DFT results

Ag4CuS2 (space group R-3m), (0001) surface plane, 7.1 Å thick / LDA / calculated band-gap energy 0.00 eV
Ga19Sn2P15Sb6 (space group Cm), dopants close together / r²SCAN / unit-cell edge length a 7.027 Å / unit cell dimension b 12.15 Å / lattice parameter c 23.00 Å / closest separation of the Sn atom pair 3.852 Å
Sc2ZrPd (space group P4/mmm), (110) surface, 9.3 Å film / HSE (remark: doubtful: it includes the strain energy of another functional's geometry) / γ_surf 1.24 J/m2
Ta2Co12AlGa (space group I4/mmm) / r²SCAN / DOS within ~0.4 eV of E_F 0.823 states/eV per atom / spin polarisation near the Fermi level -74.01 % / largest single-site spin moment (m_max) 1.775 μ_B
Zn3Ga2Si3N8 (space group Cmm2), neutral missing nitrogen atom (v_{N}) (next to 1 Ga, 1 Si and 2 Zn), vs. pure elements, 32 atoms/cell / HSE (remark: doubtful: it includes the strain energy of another functional's geometry) / ΔE_f 3.28 eV
Ba2CuGa3Al4 (space group P-4m2), neutral missing gallium atom (v_{Ga}) (5-fold site), 30-site supercell / r²SCAN / DOS within ~0.4 eV of E_F 0.347 states/eV per atom
ZrSnSSe3 (space group P1) / HSE06+D3(BJ) / atomic volume 23.9 A^3/atom
Lu6RuO12 (space group R-3), neutral interstitial fluorine (F_{i}), vs. pure elements, 38 atoms/cell / SevenNet-l3i5 (machine-learned potential) / ΔE_f -1.40 eV
Ti2Ru4Ni2Al3Si (space group I4mm) / LDA / DOS within ~0.4 eV of E_F 0.386 states/eV per atom
InGaNAs (space group Cm) / HSE (remark: doubtful: it includes the strain energy of another functional's geometry) / heat of formation 0.03 eV/atom
Mg2Si (space group Pnma), (001) surface, 16.0 Å film / GGA-PBEsol / γ_surf 0.85 J/m2
SrNiSi (space group P4/nmm) / GGA-PBEsol / DOS within ~0.4 eV of E_F 0.673 states/eV per atom